diamond cubic Si in Fd-3m, vacancy of Si next to interstitial Cl, net spin 0 μB at charge +1 and 1 μB at charge 0 by r2SCAN (remark: may be a broken-symmetry spin state; such values missed their lab check) → Franck–Condon shift dFC in charge state +1, from the geometry of charge state 0 0.11 eV, HR factor, q = +1, starting at the q = 0 geometry 7.6, energy of the effective phonon mode at charge +1, 1D configuration coordinate for the +1/0 transition 15 meV, Franck–Condon shift dFC in charge state 0, from the geometry of charge state +1 0.09 eV, HR factor, q = 0, starting at the q = +1 geometry 4.8, energy of the effective phonon mode at charge 0, 1D configuration coordinate for the +1/0 transition 18 meV
InGaZnO4 in P2/m, Os-on-Ga substitution, cation-ordered cell, M = 2 μB at charge +1, M = 3 μB at charge 0 by r2SCAN (remark: a lower electronic state was found; one charge would lose its carrier to a band; such values missed their lab check) → Franck–Condon shift dFC in charge state +1, from the geometry of charge state 0 1.04 eV, HR factor, q = +1, starting at the q = 0 geometry 30, energy of the effective phonon mode at charge +1, 1D configuration coordinate for the +1/0 transition 30 meV, energy of the effective phonon mode at charge 0, 1D configuration coordinate for the +1/0 transition 24 meV, 0 K emission peak width (FWHM) for capture of a VBM hole by the 0 charge state 0.43 eV
beta-Si3N4, Pd-on-Si substitution, net magnetization 3 μB (q = -1), 2 μB (q = -2) by HSE06 (remark: the spin is unsure; such values missed their lab check) → Franck–Condon shift dFC in charge state -1, from the geometry of charge state -2 0.71 eV, HR factor, q = -1, starting at the q = -2 geometry 19, energy of the effective phonon mode at charge -1, 1D configuration coordinate for the -1/-2 transition 29 meV, Franck–Condon shift dFC in charge state -2, from the geometry of charge state -1 0.69 eV, HR factor, q = -2, starting at the q = -1 geometry 18, energy of the effective phonon mode at charge -2, 1D configuration coordinate for the -1/-2 transition 29 meV
wurtzite GaN in P63mc, interstitial Ir, net spin 0 μB at charge +1 and 1 μB at charge 0 by HSE06 (remark: a lower electronic state was found; such values missed their lab check) → Franck–Condon shift dFC in charge state +1, from the geometry of charge state 0 1.29 eV, HR factor, q = +1, starting at the q = 0 geometry 66, energy of the effective phonon mode at charge +1, 1D configuration coordinate for the +1/0 transition 18 meV, Franck–Condon shift dFC in charge state 0, from the geometry of charge state +1 0.87 eV, HR factor, q = 0, starting at the q = +1 geometry 46, energy of the effective phonon mode at charge 0, 1D configuration coordinate for the +1/0 transition 17 meV